Compound, Symmetry, System, Method, Remark, Result
baddeleyite-type HfO2, -, "W_Hf-Va_O associate, at the O site with 3 Hf neighbors (average distance 2.08 Å), spin moment 2 μB in the 0 charge state and 3 μB in the -1 charge state, with the 0 charge state in a metastable structure", HSE, -, ΔQ in the one-dimensional configuration coordinate diagram (0/-1) 2.19 amu^½ Å; maximum displacement of any atom between the q = 0 and q = -1 geometries 0.15 Å
α-Al2O3, R-3c, "point defect Cu_Al, total magnetization (μB): 1 for q = -1, 0 for q = -2", HSE, -, ΔQ in the one-dimensional configuration coordinate diagram (-1/-2) 3.78 amu^½ Å; maximum displacement of any atom between the q = -1 and q = -2 geometries 0.43 Å
ZB GaAs, -, "point defect Pt_i, total magnetization (μB): 1 for q = +1, 0 for q = 0", r²SCAN, -, ΔQ in the one-dimensional configuration coordinate diagram (+1/0) 5.24 amu^½ Å; maximum displacement of any atom between the q = +1 and q = 0 geometries 0.27 Å
quartz (SiO2), P3221, "Va_O-Va_O associate, spin state with total moment 1 μB for defect charge +3 and 0 μB for defect charge +2, metastable form of the defect at charge +2", DD-r2SCAN, one charge is never the lowest (negative U); an unsure charge correction, ΔQ in the one-dimensional configuration coordinate diagram (+3/+2) 10.43 amu^½ Å; maximum displacement of any atom between the q = +3 and q = +2 geometries 1.60 Å
monoclinic ZrO2, P21/c, "point defect Zr_i, total magnetization (μB): 0 for q = +4, 1 for q = +3", r²SCAN, -, ΔQ in the one-dimensional configuration coordinate diagram (+4/+3) 1.54 amu^½ Å; maximum displacement of any atom between the q = +4 and q = +3 geometries 0.08 Å
4H-SiC, P63mc, "F on C's site next to a vacancy of C, on the hexagonal site of C and the quasi-cubic site of C, net spin 1 μB at charge +2 and 0 μB at charge +1, in a metastable form at charge +2", HSE, it has rearranged away from the named sites, ΔQ in the one-dimensional configuration coordinate diagram (+2/+1) 2.03 amu^½ Å; maximum displacement of any atom between the q = +2 and q = +1 geometries 0.23 Å
interstitial H near the interface of SiO2 on the polar faces of 4H-SiC (model 3), -, "5.0 Å into the amorphous SiO2 from interface 1, the Si face, (0001), of 4H-SiC against SiO2, bonded to 1 O at charge +1, bonded to 1 Si at charge -1", HSE, one site in one model; this method missed its lab check; includes rebonding, ΔQ = (Σ mi ΔR_i²)^½ between charge states +1 and -1 9.5 amu^½ Å
rutile TiO2, P42/mnm, "Mn on Ti's site, net spin 3 μB at charge 0 and 4 μB at charge -1", DD-r2SCAN, depends on the cell's size, ΔQ in the one-dimensional configuration coordinate diagram (0/-1) 3.08 amu^½ Å; maximum displacement of any atom between the q = 0 and q = -1 geometries 0.16 Å
sinoite (Si2N2O), -, "point defect Fe_Si, total magnetization (μB): 3 for q = +1, 4 for q = 0", HISS, the spin is unsure, ΔQ in the one-dimensional configuration coordinate diagram (+1/0) 1.15 amu^½ Å; maximum displacement of any atom between the q = +1 and q = 0 geometries 0.11 Å
2H-WSe2, P63/mmc, "N on Se's site, net spin 1 μB at charge 0 and 0 μB at charge -1", HSE, -, ΔQ in the one-dimensional configuration coordinate diagram (0/-1) 0.78 amu^½ Å; maximum displacement of any atom between the q = 0 and q = -1 geometries 0.04 Å
beta-Ga2O3, C2/m, "Ti on Ga's site next to a vacancy of O, on the Ga site with 6 O neighbours at a mean 2.00 Å and the O site with 4 Ga neighbours at a mean 2.01 Å, net spin 1 μB at charge +2 and 0 μB at charge +1, in a metastable form at charge +1", DD-r2SCAN, one charge is never the lowest (negative U); it has rearranged away from the named sites; the pair isn't bound at some charges, ΔQ in the one-dimensional configuration coordinate diagram (+2/+1) 12.14 amu^½ Å; maximum displacement of any atom between the q = +2 and q = +1 geometries 1.34 Å
hexagonal La2O3, P-3m1, "Hf on La's site, net spin 1 μB at charge 0 and 0 μB at charge -1, in a metastable form at charge 0", HSE, one charge is never the lowest (negative U), ΔQ in the one-dimensional configuration coordinate diagram (0/-1) 2.60 amu^½ Å; maximum displacement of any atom between the q = 0 and q = -1 geometries 0.09 Å